isolated Cu adatom on Pt(100); transition-state theory on RPBE with r²SCAN+rVV10's prefactor (remark: the same calculation in r2SCAN+rVV10 missed its lab check on barriers); site-to-site jump frequency per path along the easiest direction at 25 °C 17 s⁻¹; site-to-site jump frequency per path along the easiest direction at 100 °C 3200 s⁻¹; site-to-site jump frequency per path along the easiest direction at 250 °C 1.3e+06 s⁻¹; site-to-site jump frequency per path along the easiest direction at 400 °C 3.6e+07 s⁻¹
wurtzite AlN in P6_3mc, #186, Zr-vacancy pair (ZrAl–VN), charge -1, spin 1/2, about Cs symmetry, nucleus: Zr with 4 N at 2.12 to 2.86 Å, part of the defect and with the most spin; DD-PBE0 on HSE06 geometries (remark: hardly checked against measurements for such a metal; the orbital term is left out, and may be large; the isotropic part lacks core polarization); ⁹¹Zr anisotropic hyperfine coupling constant b (A∥ = a + 2b) -30.4 MHz
GaN in P6_3mc, #186, ordered alloy formed by replacing 1 out of every 4 Ga atoms with Sc, wurtzite phase, neutral P3m1 Ga3ScN4 cell with complete (0001) layers of Sc, sheared on the (10-10) plane in the [-12-10] direction, remaining stresses relaxed to zero; r2SCAN meta-GGA (remark: a metastable form, as the cell has a lower one with no load); shear component of the Cauchy stress at an imposed shear strain of 1.4% 1.33 GPa; shear component of the Cauchy stress at an imposed shear strain of 3.5% 3.29 GPa; shear component of the Cauchy stress at an imposed shear strain of 7% 6.36 GPa; shear component of the Cauchy stress at an imposed shear strain of 10.5% 9.06 GPa; shear component of the Cauchy stress at an imposed shear strain of 14% 11.2 GPa; shear component of the Cauchy stress at an imposed shear strain of 17.5% 12.8 GPa
Rh/Ag(100), single adatom at a close-packed step; transition-state theory on r²SCAN+rVV10 (remark: this method missed its lab check on barriers; the adatom is metastable, as it's lower once it enters or rearranges the surface; the prefactor is assumed, and may be tenfold off); step-down rate per path via exchange with a step-edge atom at 25 °C 5.5e+06 s⁻¹; step-down rate per path via exchange with a step-edge atom at 100 °C 8.2e+07 s⁻¹; step-down rate per path via exchange with a step-edge atom at 250 °C 1.8e+09 s⁻¹; step-down rate per path via exchange with a step-edge atom at 400 °C 9.9e+09 s⁻¹
zb-AlN:Sr,Ti with Sr on 16.7% and Ti on 16.7% of cation sites, σ = 0, single SQS configuration, Al32Sr8Ti8N48; r²SCAN+rVV10; effective number of nearest neighbors of Al 3.9; mean bond distance of Al to its bonded neighbours 1.909 Å; effective number of nearest neighbors of Ti 4.0; mean bond distance of Ti to its bonded neighbours 1.942 Å; effective number of nearest neighbors of Sr 4.0; mean bond distance of Sr to its bonded neighbours 2.408 Å
gas-phase reaction MoCl5 + CH3CH2OH → Mo(CH3CH2O)Cl4 + HCl; transition-state theory with Eckart tunneling on ωB97M-V//ωB97X-D3(BJ) (remark: this method missed its lab check on rates); log₁₀ reaction probability per collision (100 °C, high-pressure limit) -5.7; log₁₀ reaction probability per collision (200 °C, high-pressure limit) -5.7; log₁₀ reaction probability per collision (300 °C, high-pressure limit) -5.7; log₁₀ reaction probability per collision (400 °C, high-pressure limit) -5.7
sphalerite-type CdTe, Mo dopant on a Cd site (MoCd), net spin moment: 2 μB for charge +2, 3 μB for charge +1; HSE06 hybrid DFT (remark: such values missed their lab check); reorganisation energy λ for q = +2, starting at the q = +1 equilibrium geometry 0.36 eV; Huang–Rhys S of the final charge state +2 after a vertical transition at the geometry of charge state +1 42; effective phonon frequency ħΩ for charge state +2 in the +2/+1 configuration coordinate diagram 8 meV; reorganisation energy λ for q = +1, starting at the q = +2 equilibrium geometry 0.37 eV; Huang–Rhys S of the final charge state +1 after a vertical transition at the geometry of charge state +2 40; effective phonon frequency ħΩ for charge state +1 in the +2/+1 configuration coordinate diagram 9 meV
sapphire (Al2O3), F-Ge pair (FO–GeAl), charge -1, spin 1/2, about C1 symmetry, nucleus: O with 4 Al at 1.87 to 1.98 Å, 2.89 Å from the atom with the most spin; HSE06 hybrid DFT (remark: this charge is never the stable one); isotropic ¹⁷O hyperfine constant A_iso -66.0 MHz; ¹⁷O anisotropic hfi parameter (A∥ − a)/2 -5.68 MHz; nuclear quadrupole coupling constant of ¹⁷O 2.55 MHz; nuclear quadrupole coupling asymmetry η 0.53; spin density integrated over the atom's Voronoi cell 0.058 electrons; s-orbital spin population in the atom's PAW sphere 0.007 electrons
diffusion of the interstitial N along the (114)[1-10] symmetric tilt grain boundary in C11b WSi2; r2SCAN meta-GGA (remark: not checked against measurements); E_seg relative to the same defect in bulk WSi2 (negative = bound) -2.56 eV
ferroelectric LiTaO3, Pt dopant on a Ta site (PtTa); r2SCAN meta-GGA; nearest-neighbour Pt–O distance, charge state +3 1.89 Å; Pt off-site displacement, q = +3 0.12 Å; nearest-neighbour Pt–O distance, charge state +2 1.91 Å; Pt off-site displacement, q = +2 0.10 Å; nearest-neighbour Pt–O distance, charge state +1 1.92 Å; Pt off-site displacement, q = +1 0.09 Å
HfO2 layer on the (001) surface of silicon, O atom (bonded to 3 Hf at 2.02 to 2.08 Å; 2.7 Å from the defect's centre; 3.5 Å into the amorphous HfO2 from the interface) at an O vacancy (charge +2; 5.3 Å into the amorphous HfO2 from the interface) in a stack; HSE06 ΔSCF (remark: atoms' shifts narrowly missed their lab check; one small model of the interface; includes a wider rearrangement of the stack; atoms move off their sites; the defect has rebonded away from its first site; not converged with the cell's size); EB − ⟨EB⟩ for O 1s (average taken inside the amorphous HfO2 without the defect) 0.49 eV
amorphous oxide with a metal composition of In:Ga:Zn = 1:3:2, O atom (bonded to 1 Ga and 2 Zn; to 1 Ga and 3 Zn without the defect; 2.96 Å from the defect) at an O vacancy holding two H (charge 0; as two H on metals; the missing O was bonded to 2 Ga and 2 Zn; nearest metals Zn at 1.9 Å, Ga at 2.0 Å, Ga at 2.1 Å, Zn at 2.4 Å and Zn at 3.4 Å); HSE06 on r²SCAN geometries (remark: such values missed their lab check; a learned potential made the glass); nuclear quadrupole coupling constant C_Q of ¹⁷O 3.92 MHz